Calculated properties

Formula, System, Functional, Effective coordination number around N, Average bond distance of N to its bonded neighbors [Å]
"Mg/Ti co-substituted GaN in the layered hexagonal phase, kept flat, with cation-site fractions of 8.33% and 8.33%, respectively", "in-plane cell vectors of the wurtzite phase's (0001) plane scaled by -2% biaxial strain, one special quasi-random Ga40Mg4Ti4N48 cell", r2SCAN+rVV10, 3.1, 1.834
"beryllium and germanium co-doped zinc blende AlN, 8.33 at.% Be and 8.33 at.% Ge on the cation sublattice", "σ = 0, single SQS configuration, Al40Be4Ge4N48", r2SCAN+rVV10, 4.0, 1.879
"rock salt-type GaN:Mg,Ge (25% Mg, 25% Ge, relative to all cations)", "σ = 0, single SQS configuration, Ga24Mg12Ge12N48", r2SCAN+rVV10, 5.7, 2.096
"rock salt-type GaN:Sr,Ge (4.17% Sr, 4.17% Ge, relative to all cations)", "σ = 0, single SQS configuration, Ga44Sr2Ge2N48", r2SCAN+rVV10, 5.7, 2.110
"magnesium and tantalum co-doped zinc blende GaN, 8.33 at.% Mg and 4.17 at.% Ta on the cation sublattice", "σ = 0, single SQS configuration, Ga42Mg4Ta2N48", r2SCAN+rVV10, 3.9, 1.953
"rock salt-type AlN:In,Y (4.17% In, 4.17% Y, relative to all cations)", "σ = 0, single SQS configuration, Al44In2Y2N48", r2SCAN+rVV10, 5.8, 2.046
"zinc and tin co-doped zinc blende AlN, 4.17 at.% Zn and 4.17 at.% Sn on the cation sublattice", "σ = 0, single SQS configuration, Al44Zn2Sn2N48", r2SCAN+rVV10, 3.9, 1.900
"beryllium and silicon co-doped zinc blende GaN, 16.7 at.% Be and 16.7 at.% Si on the cation sublattice", "σ = 0, single SQS configuration, Ga32Be8Si8N48", r2SCAN+rVV10, 3.8, 1.866
"beryllium and hafnium co-doped zinc blende AlN, 12.5 at.% Be and 12.5 at.% Hf on the cation sublattice", "σ = 0, single SQS configuration, Al36Be6Hf6N48", r2SCAN+rVV10, 3.9, 1.901
"Ca/Hf co-substituted AlN in the layered hexagonal phase, kept flat, with cation-site fractions of 8.33% and 8.33%, respectively", "in-plane cell vectors of the wurtzite phase's (0001) plane scaled by -1% biaxial strain, one special quasi-random Al40Ca4Hf4N48 cell", r2SCAN+rVV10, 3.2, 1.835
layered hexagonal (held flat) AlN with Be on 12.5% of the cation sites and Sn on 12.5% of the cation sites, "stress-free, one quasi-random Al36Be6Sn6N48 cell", r2SCAN+rVV10, 4.1, 1.929
wurtzite GaN with Ca on 4.17% of the cation sites and Sn on 4.17% of the cation sites, "stress-free, one quasi-random Ga44Ca2Sn2N48 cell", r2SCAN+rVV10, 3.9, 1.956